Computed values

rhombohedral SnSb2Te4(0001)/trigonal Rb2PtC2(10-10) stack
functional: r2SCAN+rVV10 with HSE06 band edges
valence offset (film less substrate): -0.256 eV
conduction offset (film less substrate): -1.53 eV

F-43m GaSb(110) on R-3m SrCN2(11-20)
functional: r2SCAN+rVV10 with HSE06 band edges
valence offset (film less substrate): 2.54 eV
conduction offset (film less substrate): -1.25 eV

cubic Lu2Ti2O7(110)/cubic ZnSe(110) stack
functional: r2SCAN+rVV10 with HSE06 band edges
valence offset (film less substrate): -2.33 eV
conduction offset (film less substrate): -0.398 eV

tetragonal TlInTe2(100)/cubic InP(111)B stack
functional: r2SCAN+rVV10 with HSE06 band edges
valence offset (film less substrate): 0.698 eV
conduction offset (film less substrate): 0.229 eV

orthorhombic SiSe2(100)/cubic MgAl2O4(111) stack, coincidence cell 2
functional: r2SCAN+rVV10 with HSE06 band edges
valence offset (film less substrate): -0.657 eV
conduction offset (film less substrate): -5.27 eV

monoclinic ZnV2O6(001)/tetragonal BaAu2O4(110) stack, coincidence cell 2
functional: r2SCAN+rVV10 with HSE06 band edges
valence offset (film less substrate): -0.611 eV
conduction offset (film less substrate): -0.0321 eV

I-42d SiO2(001) on Fm-3m TmN(100)
functional: r2SCAN+rVV10 with HSE06 band edges
remark: 4f levels left out
valence offset (film less substrate): -3.45 eV
conduction offset (film less substrate): 3.45 eV

orthorhombic K2Se3(010)/kesterite Cu2ZnSnS4(100) stack, coincidence cell 2
functional: r2SCAN+rVV10 with HSE06 band edges
valence offset (film less substrate): -0.665 eV
conduction offset (film less substrate): -0.511 eV